DFT results

| Crystal | Symmetry | Functional | Result |
|---|---|---|---|
| ScZnAl | Imma, orthorhombic | DFT-r2SCAN | field gradient Vzz (Sc) -0.18 ×10²¹ V/m²; field gradient's asymmetry (Sc) 0.27; quadrupole coupling size (Sc) 0.942 MHz; highest NQR line (Sc) 0.200 MHz; field gradient Vzz (Zn) 1.94 ×10²¹ V/m²; field gradient's asymmetry (Zn) 0.01 |
| C5H6OS | P2_12_12_1, orthorhombic | r2SCAN+rVV10 | field gradient Vzz (O) 17.2 ×10²¹ V/m²; field gradient's asymmetry (O) 0.82; quadrupole coupling size (O) 10.6 MHz; highest NQR line (O) 2.90 MHz; field gradient Vzz (S) 16.4 ×10²¹ V/m²; field gradient's asymmetry (S) 0.52 |
| NbTeI3 | P2/c | r2SCAN+rVV10 | field gradient Vzz (Nb) -11.6 ×10²¹ V/m²; field gradient's asymmetry (Nb) 0.25; quadrupole coupling size (Nb) 90.1 MHz; highest NQR line (Nb) 14.9 MHz; field gradient Vzz (Te) 47.1 ×10²¹ V/m²; field gradient's asymmetry (Te) 0.30 |
| Ra2SrBi2 | Cmc2_1, orthorhombic | r2SCAN+rVV10 | field gradient Vzz (Sr) 2.51 ×10²¹ V/m²; field gradient's asymmetry (Sr) 0.09; quadrupole coupling size (Sr) 18.5 MHz; highest NQR line (Sr) 3.09 MHz |
| YRu2GeP | I4mm, tetragonal | DFT-r2SCAN | field gradient Vzz (Y) -6.63 ×10²¹ V/m²; field gradient's asymmetry (Y) 0.00; field gradient Vzz (Ru) 2.28 ×10²¹ V/m²; field gradient's asymmetry (Ru) 0.46; quadrupole coupling size (Ru) 25.4 MHz; highest NQR line (Ru) 7.33 MHz |
| MgZn5Ga2 | Immm, orthorhombic | DFT-r2SCAN | field gradient Vzz (Mg) 0.73 ×10²¹ V/m²; field gradient's asymmetry (Mg) 0.27; quadrupole coupling size (Mg) 3.52 MHz; highest NQR line (Mg) 1.04 MHz; field gradient Vzz (Ga) -3.71 ×10²¹ V/m²; field gradient's asymmetry (Ga) 0.76 |
| TlGaGeTe3 | Cmcm, orthorhombic | r2SCAN+rVV10 | field gradient Vzz (Tl) 3.66 ×10²¹ V/m²; field gradient's asymmetry (Tl) 0.10; field gradient Vzz (Ga) -4.15 ×10²¹ V/m²; field gradient's asymmetry (Ga) 0.52; quadrupole coupling size (Ga) 17.2 MHz; highest NQR line (Ga) 8.95 MHz |
| C8H17BrN2 | P2_1, monoclinic | r2SCAN+rVV10 | field gradient Vzz (Br) -1.06 ×10²¹ V/m²; field gradient's asymmetry (Br) 0.86; quadrupole coupling size (Br) 7.94 MHz; highest NQR line (Br) 4.44 MHz |
| MnPdAsO6 | C2/c | r2SCAN+U | field gradient Vzz (Mn) -4.76 ×10²¹ V/m²; field gradient's asymmetry (Mn) 0.76; quadrupole coupling size (Mn) 38.0 MHz; highest NQR line (Mn) 10.5 MHz; field gradient Vzz (As) -7.02 ×10²¹ V/m²; field gradient's asymmetry (As) 0.27 |
| antiperovskite Nd3PbN | - | r2SCAN+rVV10 | field gradient Vzz (Pb) 0.00 ×10²¹ V/m²; field gradient Vzz (N) 0.00 ×10²¹ V/m² |
| C16H11ClOSe | P-1, triclinic | r2SCAN+rVV10 | field gradient Vzz (Cl) 34.3 ×10²¹ V/m²; field gradient's asymmetry (Cl) 0.13; quadrupole coupling size (Cl) 67.8 MHz; highest NQR line (Cl) 34.0 MHz |
| Pd8Au2P | Immm, orthorhombic | DFT-r2SCAN | field gradient Vzz (P) 7.53 ×10²¹ V/m²; field gradient's asymmetry (P) 0.18 |